DFT results

PET-OMat-S (machine-learned potential) run on monoclinic Ga5P3As2 (Cm, monoclinic) finished: softest optical mode frequency at q = 0 (negative if unstable) = 67.49 cm⁻¹